First-principles data

Li2CeSnS4 (space group P2/m) by r²SCAN -> Li–S nearest-neighbor distance 2.72 angstrom, Sn–S nearest-neighbor distance 2.76 angstrom, Ce–S nearest-neighbor distance 2.80 angstrom